Computed values

Task: estimate the r2SCAN result for Sr2ZrIrO6 [C2/m] (at 6 GPa).
Answer: longest distance from O to its first shell of neighbours 2.051 Å and change in volume -3.096 %

Q: What does r2SCAN give for dimagnesium silicate (Mg2SiO4) [C2/m]?
A: The formation energy is -2.86 eV per atom.
Experimentally, Mg2SiO4 (Pnma) has a formation enthalpy of -2174 kJ/mol, or -3.2189 eV/atom (298 K).

Task: estimate the SCAN result for TiAlCuSe4 [I-4].
Answer: formation energy -0.85 eV per atom

Task: estimate the r²SCAN+SOC result for Ag3Pt [Pm-3m].
Answer: density of states within about 0.2 eV of the Fermi level 0.280 states/eV per atom, mean Fermi velocity 8.548 10⁵ m/s and energy relative to the I4/mmm structure -6.12 meV/atom

Task: estimate the MACE-MPA-0 (machine-learned potential) result for PdIr4Nb5 [P4/mmm] (uniaxially strained by -2% along [001]).
Answer: energy relative to the unstrained cell 6.396 meV/atom and uniaxial stress, positive in tension -6.303 GPa

Q: What does LDA give for CoCu3 [Cmmm] (on the lattice of CoPt3)?
A: The magnetic moment is 0.39 μB per atom.

Task: estimate the CAM-B3LYP result for Rb3SeO4F [I4/mcm].
Answer: theoretical smallest direct gap 9.276 eV

Task: estimate the PBEsol result for CrW2ZrC4 [R3m].
Answer: formation energy -0.11 eV per atom

Task: estimate the MACE-MPA-0 (machine-learned potential) result for Zr7Te [Fm-3m].
Answer: lowest optical phonon at the zone centre (negative if imaginary) 46.76 cm⁻¹

Q: What does SG4 give for Rh2SrSiGe [Fmm2] (ordered, space group Fmm2)?
A: The density of states within about 0.4 eV of the Fermi level is 0.356 states/eV per atom.

Task: estimate the SevenNet-0 (machine-learned potential) result for CdLa2S4 [Fd-3m].
Answer: lowest optical phonon at the zone centre (negative if imaginary) 41.92 cm⁻¹

Task: estimate the PET-OMat-S (machine-learned potential) result for Pt3CoFe4 [P4/mmm].
Answer: volume 13.4 Å³ per atom

Q: What does HSE06 give for NpSbS [P4/nmm]?
A: The volume is 24.6 Å³ per atom.

Q: What does r2SCAN give for SrCdYTaO6 [F-43m]?
A: The volume is 14.0 Å³ per atom.

Task: estimate the r2SCAN result for TaWMo2C4 [P3m1] (at 4.5 GPa).
Answer: lattice constant a 2.931 Å, lattice constant c 11.33 Å, density 11.91 g/cm³, mean distance to the nearest neighbour 2.190 Å, shortest distance from W to its first shell of neighbours 2.175 Å and longest distance from W to its first shell of neighbours 2.208 Å

Q: What does optB88-vdW give for Al2Ag2GeO6 [C2/m] (remark: doubtful: it includes the strain energy of another functional's geometry)?
A: The formation energy is -2.10 eV per atom.

Task: estimate the rev-vdW-DF2 result for Ga4In2Te3S3 [Cm].
Answer: volume 27.1 Å³ per atom

Q: What does r²SCAN+D3(BJ) give for C8H6N2O2Te4 [P-1] (-3% (010) biaxial strain)?
A: The volume is 14.0 Å³ per atom.

Task: estimate the HSE06+D3 result for C8H7ClO2Ru [P-1] (at 4 gigapascals).
Answer: volume 9.6 Å³ per atom

Task: estimate the PBEsol result for Ag3Ni4Co [P4mm] (+3% (100) biaxial strain).
Answer: density of states within about 0.2 eV of the Fermi level 1.128 states/eV per atom, spin polarisation near the Fermi level -67.11 %, largest spin moment on one atom 1.798 μB, energy relative to the unstrained cell 10.97 meV/atom and mean in-plane stress, positive in tension 4.265 GPa

Q: What does PBEsol give for Cu2CdSiSe2Te2 [C2]?
A: The electron effective mass is 0.06 electron masses.

Task: estimate the MS1 result for Ta2Co2SiGe [Pm].
Answer: density of states within about 0.2 eV of the Fermi level 0.690 states/eV per atom

Task: estimate the r2SCAN result for ZnRb2Po2 [Ibam].
Answer: electron effective mass 0.17 electron masses

Task: estimate the EAM (force field) result for TiCoCuAl [F-43m].
Answer: volume 14.1 Å³ per atom